DFT results

crystal & space group & case & functional & remark & result \\
\hline
tetragonal Ir2Ni4In2C & P4/mmm & neutral vacant C site (Va_C), 36-atom supercell & DFT-PBEsol & doubtful: the average over energy may be far from the value at the Fermi level itself, and can even change the other way & DOS near EF (about ±0.4 eV) 0.798 states/eV per atom \\
tetragonal TiAu2 & I4/mmm & Sn-for-Ti substitution (Sn_Ti), x_Sn = 20% & WC & - & DOS near EF (about ±0.4 eV) 0.764 states/eV per atom; net spin magnetic moment per cell 0.000 μB; maximum atom-resolved spin moment 0.000 μB \\
(110) tetragonal GdPtSi surface & I41md & thickness t = 4.3 Å & DFT-HSE06 & - & work function Φ 3.55 eV \\
trigonal Nb6SnSe8 & P-3 & Br-for-Se substitution (Br_Se) (6-fold site), 1-in-16 replacement & DFT-PBEsol & - & substitution energy E_sub 1.20 eV \\